r2SCAN+rVV10 run on Ge(100)-(2×1):H with one H per dimer atom, etch step (*Ge)2(*GeH)Ge• + SF4(g) → (*Ge)2(*GeH)GeF + SF3(g) (the dangling bond taking F from SF4), in-plane cell area of 1.28 nm² (remark: a structure isn't fully relaxed) finished: zero-point contribution to ΔE_rxn from separated reactants to separated products = -0.06 eV
rev-vdW-DF2 run on hydroxylated α-cristobalite SiO2(101) (single silanols, 4.9 OH/nm²), band of the rock of CH3 bonded to C (mixed with the C-C stretch of CH3 bonded to C; the 4th highest in wavenumber of 5 such; 2 modes per cell) at the reacting site after the step O-HfCl3* + tBuOH → O-HfCl2(OtBu)* + HCl (earlier: HfCl4 binds at O-H and loses Cl as HCl), simulation cell of 1.6 nm² (remark: such values missed their lab check in r2SCAN+rVV10; the product may have lower forms) finished: intensity-weighted band center in the harmonic approximation = 895 1/cm
r2SCAN with semicore states run on amorphous In-Zn-O with In:Zn = 1:5, Zn atom (bonded to 4 O at 1.88 to 2.08 Å), quenched structure 3, no defects (remark: such values missed their lab check; a learned potential made the glass) finished: ⁶⁷Zn quadrupolar coupling constant C_Q = 50.6 MHz
LAK on r2SCAN geometries run on amorphous In-Ga oxide (In:Ga = 1:2), Ga atom (bonded to 4 O; to 5 O without the defect; 2.82 Å from the defect) at interstitial H (charge -1; as H on metal; nearest metals Ga at 1.6 Å, In at 2.1 Å, Ga at 2.8 Å, Ga at 2.8 Å and Ga at 2.8 Å) (remark: such values missed their lab check; a learned potential made the glass; usually not the lowest form at this charge) finished: C_Q(⁷¹Ga) = 19.7 MHz
DD-PBE0 on HSE06 geometries run on HfZrO4 in Pc, No. 7, (Ta_Hf–H_i) defect complex, polar orthorhombic phase, alternating Hf/Zr (001) layers, charge state -1, S = 1/2, approximately C1 symmetry finished: total net spin on hydrogen atoms = 0.05 electrons, total net spin on hafnium atoms = 0.04 electrons, total net spin on oxygen atoms = 0.22 electrons, total net spin on tantalum atoms = 0.65 electrons, total net spin on zirconium atoms = 0.04 electrons
rev-vdW-DF2 run on the reaction Ni(CH2CHCH2)2* → Ni(CH2CHCH2)(CH2CHCH)* + H* on Ni/Si-terminated NiSi(111) precovered with 2.6 N(CH3)2 per nm², 1.16 nm² cell (remark: this method missed its lab check on clean surfaces' barriers; the layer rearranges into a higher form than its reference, and a lower one may exist; any barrier to entering the layer is left out) finished: TS energy vs. gas-phase reactant = -0.83 eV
PBEsol (partly with r2SCAN force constants) + T-matrix and Boltzmann transport run on bixbyite In2O3 in Ia-3, No. 206, Fe_In center, site In (S6), q = +1, 4 unpaired electrons, free-carrier scattering off, N_def = 1×10²⁰/cm³ (remark: the same calculation in r2SCAN missed its lab check on dopants that give free carriers; leaves out scattering by the defect's spin or reorientation; the change in the bonds probably reaches beyond the atoms calculated) finished: average inverse relaxation time for phonon-defect scattering at 0.5 THz (mass term only) = 0.0044 ns⁻¹, average inverse relaxation time for phonon-defect scattering at 1 THz (mass term only) = 0.069 ns⁻¹, average inverse relaxation time for phonon-defect scattering at 1.5 THz (mass term only) = 0.35 ns⁻¹, average inverse relaxation time for phonon-defect scattering at 2 THz (mass term only) = 1.2 ns⁻¹, average inverse relaxation time for phonon-defect scattering at 3 THz (mass term only) = 11 ns⁻¹, average inverse relaxation time for phonon-defect scattering at 4 THz (mass term only) = 24 ns⁻¹
ωB97M-V/C-PCM//B3LYP-D4 run on the aqueous cleavage of the Hf-O bond of Hf(OH)3-OHf(OH)3 (a cluster model of HfO2) by H3PO4, 2 further explicit waters, etchant at 1 mol/L, a path on which the metal first binds the new group (remark: this method missed its lab check; the change with temperature is unreliable; the metal has fewer neighbors than in many solids, so may react far more easily than its film; the metal may hold too few waters; ωB97M-V's barriers on metals are below measured ones; forms with a further bridge, which can be much lower, were left out) finished: log10(k_Eyring/s⁻¹) per bond at 80 °C with 1 mol/L etchant = 4.6, log10(k_Eyring/s⁻¹) per bond at 160 °C with 1 mol/L etchant = 6.3
r2SCAN+rVV10 run on hydroxylated α-Al2O3(1-102), with 4.1 terminal OH and 4.1 bridging OH per nm², band of the bend of OH bonded to three Al (the higher in wavenumber of 2 such; 4 modes per cell) at the reacting site before the step O-H* + HfCl4 → O-HfCl3* + HCl, 1.2 nm² cell (remark: such values missed their lab check in r2SCAN+rVV10) finished: intensity-weighted band center in the harmonic approximation = 1236 1/cm, harmonic freq. (deuterated, H → D) = 910 1/cm
r2SCAN on r2SCAN+rVV10 geometries run on freestanding AlN thin film with (0001) orientation and 6 cation layers derived from the wurtzite structure (P63mc), 2×2 slab, Cl⁻ on the positive side and H⁺ on the negative side, each at a coverage of 4 per 33 Å² (remark: not checked against measurements; unsure, as the film's gap is nearly or fully closed in r2SCAN+rVV10; includes the effect of the field from its faces' net charge; the bare film is only metastable) finished: E_ads per charge pair put on the faces of the bare film by taking up HCl (negative if favourable) = -3.401 eV
DFT-r2SCAN run on W2C in P-31m, No. 162, vacancy-assisted Y migration, on the W sublattice, in a pair with one W vacancy (remark: not checked against measurements) finished: solute–vacancy binding enthalpy at 0 K (positive when the pair is bound) = 0.44 eV
r2SCAN with half a core hole run on amorphous Ga2O3 (a-Ga2O3), O atom (neighbours Ga at 1.85 Å (which has 4 O), Ga at 1.87 Å (4 O), Ga at 1.93 Å (4 O)), melt-quench model no. 6, without defects, 1 eV smearing, energy calibration from the experimental ZnO peak position (remark: such values missed their lab check; a learned potential made the glass) finished: leading-edge position of the O K-edge XAS at σ_abs = 0.25 Mb = 533.30 eV, center of mass of the O K-edge XAS spectrum between 528 and 548 eV = 539.37 eV, X-ray absorption peak energy Ep (O K edge, 1st of 3 peaks) = 534.7 eV, energy of the 2nd of 3 peaks in the O K-edge XANES = 537.8 eV, O K-edge photoabsorption peak location (no. 3 of 3) = 542.8 eV
DFT-r2SCAN run on monoclinic (P21/c) ZrO2 with Eu on 12.5% of the cation sites and compensating vacancies on 3.12% of the O sites, stress-free, one quasi-random Zr28Eu4O62 cell (remark: not checked against measurements) finished: shortest edge length of the pseudo-cubic unit cell = 5.206 Å, intermediate axis length of the pseudocubic unit cell = 5.257 Å, longest cell edge in the pseudocubic setting = 5.363 Å
HSE06 on r2SCAN+rVV10 geometries run on polar orthorhombic (Pca21) Hf0.75Zr0.25O2 with Gd on 6.25% of the cation sites and compensating vacancies on 1.56% of the O sites, stress-free, one quasi-random Hf23Zr7Gd2O63 cell, uniform polarization reversal with the polar and spacer layers swapping roles (remark: not checked against measurements) finished: energy barrier for polarization reversal = 54.7 meV per formula unit
DFT-r2SCAN run on bare monoclinic HfO2(-111), recoil ejection of Hf from the surface, kick 50° from the outward normal at a random open azimuth to the Hf atom, which has 6 Hf-O bonds to the surface and lies 0.91 Å below the highest atom, 1.31 nm² cell at 0 K finished: mean length of its Hf-O bonds to the surface before the kick = 2.13 Å, QTAIM charge of the kicked Hf atom prior to the kick = 2.60 e, average QTAIM charge of the O atoms directly bonded to it before the impulse = -1.30 e
harmonic transition-state theory on r2SCAN+rVV10//rev-vdW-DF2 run on H elimination from Mo(N(CH3)2)4* to Mo(CH3NCH2)(N(CH3)2)3* + H* on the CH3-covered (5.4 per nm²) (321) face of molybdenum, A = 1.67 nm² (remark: the same calculation in rev-vdW-DF2 missed its lab check on clean surfaces' barriers; the layer rearranges into a higher form than its reference, and a lower one may exist; the search may have missed a lower arrangement of the layer; may be too fast, as any rise to the separated fragments isn't counted) finished: log10 of the forward rate constant in s⁻¹ at 200 °C = 7.8, log10 of the forward rate constant in s⁻¹ at 300 °C = 8.8, log10 of the forward rate constant in s⁻¹ at 400 °C = 9.5, log₁₀ of the reaction probability per gas-surface collision at 300 °C, without blocking by the layer = 0.0